Computed values

* Al5P3Sb2 in I-4m2, neutral missing P atom (site 1 of 2), 30-atom cell, from the pure elements: PBEsol E_form 3.8 eV
* Sc4COCl4, neutral missing Cl atom (site 1 of 2) in a sheet, 20-atom cell, from the pure elements: PW91 (remark: doubtful: it includes the strain energy of another functional's geometry) E_form 4.1 eV
* Na2CdPb in F-43m, neutral missing Cd atom, 32-atom cell, from the pure elements: PBE E_form 0.6 eV
* GaAlP2 in P3m1, neutral P-on-Al antisite, 36-atom cell, from the pure elements: PBEsol E_form 2.8 eV